Simulation summary

PBEsol+D3 run on AgBr4Cs5(110) surface in I4/mmm, No. 139, 14.5 Å thick film (remark: doubtful: it includes the strain energy of another functional's geometry) finished: specific surface energy = 0.2 J m⁻²
PET-OMat-S (machine-learned potential) run on RhV(001) surface in P2/m, No. 10, 13.0 Å thick film finished: specific surface energy = 2.2 J m⁻²
MACE-MPA-0 (machine-learned potential) run on As2In3P in P-3m1, No. 164 finished: V/N = 23 Å³/atom
rVV10 run on Cl2HTl in P21/m, No. 11 finished: heat of formation = -0.9 eV/atom
BEEF-vdW run on Cd2S2Se3Zn3(100) surface in Imm2, No. 44, 4.0 Å thick film finished: electron affinity χ = 3.9 eV
PBEsol run on CuSn2GaO4 in C2/m, F substituting for O (next to 1 Ga and 3 Sn), 1 in 16 finished: calculated max. energy gap near EF = 0.464 eV, calculated E_LUMO − E_HOMO = 0.000 eV
PBEsol+DMFT run on MnPbTeO6 in P312, neutral O vacancy, 27-atom cell (remark: not the ground state) finished: highest long-lived on-site d-electron moment in the paramagnetic (PM) phase = 3.036 μ_B, highest instantaneous on-site magnetic moment of the d electrons = 3.238 μ_B
PET-OMat-S (machine-learned potential) run on Mo4InGeC2 in P-6m2, Cl substituting for C, 1 in 8 finished: substitution energy E_sub = 3.1 eV